{"formula": "Ca3Cu2Ge2P4", "sg": "P-3m1", "xc": "r2SCAN+rVV10", "energy of formation [eV per atom]": -0.73}
{"formula": "orthorhombic Sc2SeS2", "sg": "Immm, No. 71", "case": "native S interstitial (S_i), at the allowed chemical potentials that minimize its formation energy", "xc": "r2SCAN with HSE06 band edges", "formation energy with Fermi level in mid gap [eV]": 1.05}